Simulation summary

When a single Pt adatom at an A step (with a square microfacet) of Ir(111) is calculated with transition-state theory on r2SCAN+rVV10 (remark: this method missed its lab check on barriers), the per-path rate constant for interlayer hopping down the step at 25 °C is 460000 s⁻¹, the per-path rate constant for interlayer hopping down the step at 100 °C is 9.5e+06 s⁻¹, the per-path rate constant for interlayer hopping down the step at 250 °C is 3e+08 s⁻¹ and the per-path rate constant for interlayer hopping down the step at 400 °C is 2e+09 s⁻¹.